With DFT (r2SCAN), we obtain for SrMg<sub>2</sub>Pt in Cmcm a colour CIELAB (L*) of 81, a colour CIELAB (a*) of 2, a colour CIELAB (b*) of 6 and a colour CIELAB (C*) of 6.

Calculations on Sc<sub>3</sub>Zn<sub>4</sub>In<sub>2</sub> in C2/m with DFT (r2SCAN) yield a shear modulus of 50.4 GPa, a Young's modulus of 125 GPa, a Poisson ratio of 0.24, a density of 6.02 g/cm³, a hydrostatic bulk modulus of 78.0 GPa and a universal anisotropy index of 0.17.

With DFT (r2SCAN), we obtain for perovskite terbium scandate (remark: 4f levels left out) an energy above hull of 4 meV/atom and a density of 6.79 g/cm³.

Calculations on CsNaAg2I4 in I222 with r²SCAN+rVV10 yield an electron mass (along a) of 0.52 m_e, an electron mass (along b) of 0.64 m_e and an electron mass (along c) of 0.92 m_e.

With DFT (r2SCAN), we obtain for FeRuRh<sub>2</sub> in I4/mmm a formation energy of -0.02 eV per atom.

With r²SCAN+rVV10, we obtain for Ga(NO<sub>2</sub>)(NO<sub>3</sub>)<sub>4</sub> in C2 an elastic constant (C46) of 0.4 GPa.

With DFT (r2SCAN), we obtain for Ca<sub>2</sub>CoRu<sub>3</sub>Ge<sub>4</sub> in P-4m2 a mean Bader basin volume (Ca) of 13.4 Å³, a mean Bader basin volume (Co) of 14.9 Å³, a mean Bader basin volume (Ru) of 19.7 Å³ and a mean Bader basin volume (Ge) of 18.8 Å³.

Calculations on SrLa<sub>2</sub>P in R-3m with r²SCAN+rVV10 yield a magnetic moment of 0.00 μB per atom.